Computed values

At the PET-OMAD-S (machine-learned potential) level, Si2S3O (C2) (+2% equibiaxial strain in (010)) (remark: without LO-TO splitting) shows a top optical phonon of 933 cm-1.